Calculated properties

Task: estimate the OFR2 result for a neutral S vacancy (site 3 of 3) in HgZn3S3Te [R3m] (32-atom cell).
Answer: net spin magnetization integrated over the cell 0.000 μB and highest spin magnetic moment among all atomic sites 0.001 μB

Q: What does DFT-PBEsol give for a La-on-U substitution (LaU) in UIr2 [#227] (1 in 8) (remark: doubtful)?
A: The net spin magnetization integrated over the cell is 8.143 μB.

Task: estimate the DFT-HSE06 result for P substituting for O (2-fold site) in K3DyV2O8 [P-3m1] (12.5% P) (remark: not the ground state).
Answer: net spin magnetization integrated over the cell 6 μB

Task: estimate the AM05+U result for Li substituting for Cd in FrCdCl3 [Pm-3m] (1 in 8) (remark: doubtful).
Answer: net spin magnetization integrated over the cell 0.996 μB

Task: estimate the BEEF-vdW result for a H-on-O substitution (HO) (4-fold site) in o-hafnium(IV) oxide [#29] (6.25% H).
Answer: net spin magnetization integrated over the cell 0.999 μB and highest spin magnetic moment among all atomic sites 0.191 μB

Task: estimate the optB86b-vdW result for a Mo-on-Ta substitution (MoTa) in Mg2TaN3 [#12] (1 in 6) (remark: doubtful: the moment doesn't fit the electron count, so bands are partly filled on this k-mesh).
Answer: net spin magnetization integrated over the cell 0.619 μB and highest spin magnetic moment among all atomic sites 0.379 μB

Q: What does WC give for a neutral Sn-on-I antisite defect (SnI) in Cs2SnCl2I2 [#139] (35-atom cell)?
A: The net spin magnetization integrated over the cell is 3 μB and the highest spin magnetic moment among all atomic sites is 1.810 μB.

Q: What does DFT-PBEsol give for a Ta-on-W substitution (TaW) in calcium wolframate [#141] (1 in 6)?
A: The net spin magnetization integrated over the cell is 1 μB and the highest spin magnetic moment among all atomic sites is 0.187 μB.

Task: estimate the DFT-r2SCAN result for a Mg-on-Ag substitution (MgAg) in Co2AgCu2 [#166] (1 in 7) (remark: doubtful).
Answer: net spin magnetization integrated over the cell 25.75 μB

Task: estimate the mBJ result for a Zn-on-In substitution (ZnIn) in In2BP3 [#119] (1 in 10) (remark: doubtful: the moment doesn't fit the electron count, so bands are partly filled on this k-mesh).
Answer: net spin magnetization integrated over the cell 0.852 μB and highest spin magnetic moment among all atomic sites 0.061 μB

Task: estimate the DFT (LDA) result for a Te-on-Ag substitution (TeAg) in delafossite silver indium oxide (14.3% Te) (remark: doubtful).
Answer: net spin magnetization integrated over the cell 0.122 μB and highest spin magnetic moment among all atomic sites 0.027 μB

Q: What does TASK give for a neutral Ga-on-P antisite defect (GaP) (next to 1 B) in GaAl2BP4 [#156] (32-atom cell) (remark: doubtful: the moment doesn't fit the electron count, so bands are partly filled on this k-mesh)?
A: The net spin magnetization integrated over the cell is 0.625 μB and the highest spin magnetic moment among all atomic sites is 0.118 μB.

Q: What does DFT-PBEsol give for Fe substituting for Au in AuAl [Pnma] (6.25% Fe) (remark: doubtful)?
A: The net spin magnetization integrated over the cell is 1.025 μB.

Task: estimate the DFT-r2SCAN result for a Be-on-B substitution (BeB) (site 2 of 2) in Ba5B4O10F2 [#15] (1 in 8).
Answer: net spin magnetization integrated over the cell 1 μB and highest spin magnetic moment among all atomic sites 0.427 μB

Q: What does DFT-r2SCAN give for a neutral F monovacancy (VF) (next to 2 Mn) in MgMn2P2O8F2 [#1] (30-atom cell) (remark: doubtful: the cell isn't fully relaxed)?
A: The net spin magnetization integrated over the cell is 17 μB and the highest spin magnetic moment among all atomic sites is 4.175 μB.

Q: What does SCAN give for a neutral Tl monovacancy (VTl) in Na2AgTlF6 [#146] (40-atom cell)?
A: The net spin magnetization integrated over the cell is 3 μB and the highest spin magnetic moment among all atomic sites is 0.622 μB.